formula & space group & case & theory & result \\
\hline
W$_{5}$Ta$_{4}$Cu & P4/mmm & - & r2SCAN meta-GGA & volume 16.3 Å³/atom \\
pyrite-type SiN$_{2}$ & - & +2.4% strain applied along the [001] axis & DFT (PBEsol) & electron effective mass 0.63 m_e \\
Pb$_{2}$FeSeTe$_{2}$ & C2/m & - & DFT (PBEsol) & magnetic moment 0.00 μB/atom \\
Cu$_{5}$AgNi$_{2}$ & C2/m & under biaxial strain of +1% in the (010) plane & r2SCAN meta-GGA & density of states within about 0.2 eV of the Fermi level 0.470 states/eV per atom; spin polarisation near the Fermi level -25.52 %; largest spin moment on one atom 0.450 μB \\